When Cu1 Ge1 Zr4 (I422) is calculated with r2SCAN, the magnetic moment per atom is 0.0 μB per atom. We ran r2SCAN on Y5Te3 (Pnma) and found that its magnetic moment per atom is 0.0 μB per atom. When the (101̄) surface plane of Bi1 Ge4 P15 Si4 Zn8 (P1) is calculated with r2SCAN, the surface energy γ is 0.9 J/m^2. We ran r2SCAN on S2 Sn1 Ti1 (R3̄m) and found that its density ρ is 4.51 g/cm³, its E_compound − E_competing phases is 35 meV atom⁻¹, its E_coh per atom is 4.58 eV atom⁻¹ and its DOS at the Fermi level is 0.57 per eV per atom. When the (211) surface plane of Ga1 O6 Sr2 Ta1 (I4/m) is calculated with r2SCAN+rVV10, the surface energy γ is 1.7 J/m^2. We ran r2SCAN on the (213̄1) surface plane of AgMo₆S₈ Chevrel phase (remark: perhaps lowered by a distortion) and found that its surface energy γ is 0.6 J/m^2. When the (110) surface of Nd3FeO6 (Cmc21) is calculated with r2SCAN, the surface energy γ is 1.0 J/m^2. We ran r2SCAN on Mn4 O8 Sr1 (C2/m) and found that its magnetic moment per atom is 0.0 μB per atom. We ran r2SCAN+rVV10 on double perovskite Ba₂ScNbO₆ and found that its magnetic moment per atom is 0.0 μB per atom. We ran r2SCAN+rVV10 on the (001) surface plane of Se3 Sn1 (P2₁/m) (remark: from the mean of two faces 0.5 eV apart; the crystal distorts in a learned potential) and found that its electron affinity χ from a semilocal functional is 4.50 eV and its semilocal IP is 4.65 eV. We ran r2SCAN on Fe1 N48 W23 (C222) and found that its maximum local moment m_max is 1.05 μ_B, its saturation magnetization is 0.00 T and its E(lowest non-FM order) − E(FM) is -7 meV per magnetic atom. When Au1 Si16 Y15 (Cmm2) is calculated with r2SCAN, the atomic volume is 22 Å³/atom. We ran r2SCAN on Cs2 Ge1 Sb4 Zn3 (C222) and found that its density ρ is 5.36 g/cm³, its E_compound − E_competing phases is 39 meV atom⁻¹, its E_coh per atom is 2.28 eV atom⁻¹ and its DOS at the Fermi level is 0.31 per eV per atom. When Al1 Ga1 P2 (R3m) is calculated with r2SCAN, the electronic contribution to the dielectric constant from r2SCAN is 8.32. We ran r2SCAN on hexagonal ZrRuAs and found that its density ρ is 9.02 g/cm³, its E_compound − E_competing phases is 7 meV atom⁻¹, its E_coh per atom is 5.89 eV atom⁻¹ and its DOS at the Fermi level is 0.79 per eV per atom. We ran r2SCAN on μ-Nb6Fe7 (R-3m) and found that its minimum site-exchange energy of two unlike atoms is 0.50 eV.